| compound | symmetry | case | theory | remark | result |
|---|---|---|---|---|---|
| β-Si3N4 | P63/m | Ir on Si's site, in its lowest form at each charge | HSE | the supercell may bias an open shell's anisotropy; not checked against measurements | ε(+1/0) − E_VBM at ΔV/V = -1.5% (hydrostatic) 1.616 eV; ε(+1/0) − E_VBM at ΔV/V = +1.5% (hydrostatic) 1.595 eV; (+1/0) charge transition level above the VBM at -2% biaxial strain in the (001) plane 1.709 eV; (+1/0) charge transition level above the VBM at +2% biaxial strain in the (001) plane 1.526 eV; (+1/0) charge transition level above the VBM at -1% strain under uniaxial stress along [100], most favorable defect orientation 1.592 eV; (+1/0) charge transition level above the VBM at +1% strain under uniaxial stress along [100], most favorable defect orientation 1.520 eV |
| beta-Ga2O3 | C2/m | S on O's site, in its lowest form at each charge | HSE | not checked against measurements | ε(+2/0) − E_VBM at ΔV/V = -1.5% (hydrostatic) 1.566 eV; ε(+2/0) − E_VBM at ΔV/V = +1.5% (hydrostatic) 1.564 eV; (+2/0) charge transition level above the VBM at -2% biaxial strain in the (001) plane 1.575 eV; (+2/0) charge transition level above the VBM at +2% biaxial strain in the (001) plane 1.459 eV; ε(+2/0) − E_VBM under [100] uniaxial stress at -1% strain 1.585 eV; ε(+2/0) − E_VBM under [100] uniaxial stress at +1% strain 1.540 eV |
| β-carborundum | - | F_C, lowest-energy configuration for each charge state | HSE | not checked against measurements | ε(+2/+1) − E_VBM at ΔV/V = -1.5% (hydrostatic) 1.187 eV; ε(+2/+1) − E_VBM at ΔV/V = +1.5% (hydrostatic) 1.221 eV; thermodynamic transition level +2/+1 above the valence band edge for +2% biaxial strain on (001), in the most stable defect orientation 0.952 eV; (+2/+1) charge transition level above the VBM at +1% strain under uniaxial stress along [110], most favorable defect orientation 1.126 eV |
| monoclinic hafnium dioxide | - | Ta_Hf, lowest-energy configuration for each charge state | HSE | the supercell may bias an open shell's anisotropy; not checked against measurements | ε(+1/0) − E_VBM at ΔV/V = -1.5% (hydrostatic) 4.616 eV; ε(+1/0) − E_VBM at ΔV/V = +1.5% (hydrostatic) 4.532 eV; (+1/0) charge transition level above the VBM at -2% biaxial strain in the (001) plane 4.702 eV; (+1/0) charge transition level above the VBM at +2% biaxial strain in the (001) plane 4.474 eV; ε(+1/0) − E_VBM under [100] uniaxial stress at -1% strain 4.613 eV; ε(+1/0) − E_VBM under [100] uniaxial stress at +1% strain 4.512 eV |
| indium gallium zinc oxide (InGaZnO4) | P2/m | (Zn_Ga + Zn_Ga) complex, cation-ordered structure, lowest-energy configuration for each charge state | HSE | the supercell may bias an open shell's anisotropy; its two charges lie on unlike sites or axes; not checked against measurements | ε(0/-1) − E_VBM at ΔV/V = -1.5% (hydrostatic) 0.728 eV; ε(0/-1) − E_VBM at ΔV/V = +1.5% (hydrostatic) 0.788 eV; (0/-1) charge transition level above the VBM at -2% biaxial strain in the (001) plane 0.889 eV; (0/-1) charge transition level above the VBM at +2% biaxial strain in the (001) plane 0.632 eV; ε(0/-1) − E_VBM under [100] uniaxial stress at -1% strain 0.753 eV; ε(0/-1) − E_VBM under [100] uniaxial stress at +1% strain 0.763 eV |
| quartz (silicon(IV) oxide) | P3221 | (O_i + O_i) complex, lowest-energy configuration for each charge state | HSE | the supercell may bias an open shell's anisotropy; depends on the cell's size; not checked against measurements | ε(0/-1) − E_VBM at ΔV/V = -1.5% (hydrostatic) 4.223 eV; ε(0/-1) − E_VBM at ΔV/V = +1.5% (hydrostatic) 4.213 eV; (0/-1) charge transition level above the VBM at -2% biaxial strain in the (001) plane 4.220 eV; (0/-1) charge transition level above the VBM at -1% strain under uniaxial stress along [100], most favorable defect orientation 4.236 eV; (0/-1) charge transition level above the VBM at +1% strain under uniaxial stress along [100], most favorable defect orientation 4.198 eV |